Crystal & Symmetry & Case & measured & Method & Remark & Result \\
\hline
Ge8SSe7 & Cm & +2.4% biaxial strain in the (001) plane, other dimensions held & - & optB88-vdW & - & calculated direct band gap 1.046 eV \\
YInGa$_{2}$N$_{4}$ & #160 & - & - & WC & doubtful: it includes the strain energy of another functional's geometry & E$_{form}$ -0.58 eV atom⁻¹ \\
EuGaO3 & C2/m & -1.6% uniaxial strain along [100] & - & PET-OMat-S (machine-learned potential) & - & energy difference ΔE with respect to the unstrained lattice 1.244 meV per atom; uniaxial stress (+ tensile, − compressive) -1.698 GPa \\
GeC$_{5}$ & #156 & - & - & PBEsol & - & volume per atom 7.6 A^3/atom \\
AsSbSeTe2 & - & sheet & - & PBEsol & without LO-TO splitting & maximum zone-center phonon frequency (no LO-TO splitting) 209 cm^-1 \\
PbSi2 & P3m1 & - & - & LDA & - & volume per atom 25.3 A^3/atom \\
CsAlO$_{2}$ & #227 & - & - & PBEsol & - & calculated direct band gap 4.145 eV \\
CdHg$_{3}$Br$_{8}$ & #111 & - & - & PET-OMat-S+D3(BJ) (machine-learned potential) & without LO-TO splitting & maximum zone-center phonon frequency (no LO-TO splitting) 183 cm^-1 \\
Fe$_{2}$RuZn & #225 & - & - & PBEsol & - & E$_{form}$ 0.20 eV atom⁻¹ \\
defect chalcopyrite ZnGa$_{2}$Se$_{4}$ & - & - & - & PBEsol & - & lowest ω$_{opt}$(Γ) (< 0 if imaginary) 77.35 cm^-1; mean clamped-ion dielectric constant 8.027; mean long-wavelength refractive index 2.833 \\
wurtzite AlN & #186 & - & band gap = 6.02 eV (wurtzite, 298 K) & GW (G₀W₀@PBE) & - & calculated direct band gap 5.651 eV \\
rutile SnO$_{2}$ & - & - & band gap = 3.6 eV (tetragonal) & PBEsol & - & calculated band-gap energy 0.59 eV \\
ScAgZr$_{2}$O$_{6}$ & #121 & - & - & PBEsol & - & E$_{form}$ -2.81 eV atom⁻¹ \\
In$_{2}$PAs & #156 & - & - & PBE+D3 & without LO-TO splitting & maximum zone-center phonon frequency (no LO-TO splitting) 298 cm^-1 \\
Ba$_{2}$ScTaO$_{6}$ & #38 & - & - & PBE & doubtful & hole effective mass (harmonic mean over directions) 1.624 m0 \\
zinc-blende BP & #216 & -3% biaxial strain in the (111) plane & unstrained BP (adamantine, F-43m): band gap = 2.0 eV (300 K) & GW (G₀W₀@PBE) & - & calculated band-gap energy 1.59 eV \\